Calculated properties

the Rh_2 cluster on OH/H-terminated Si(100)-(2×1) (one OH and one H per dimer, all OH on the same side of the dimer row) (lowest form found, including any reaction with the surface) was studied in r2SCAN+rVV10 (remark: this method missed its lab check; an atom lies within the surface; it reacts with the surface, and a lower structure may well be missing), where its energy per atom relative to the bulk metal equals 0.66 eV and its binding energy per atom against free atoms (positive if bound) equals 5.13 eV.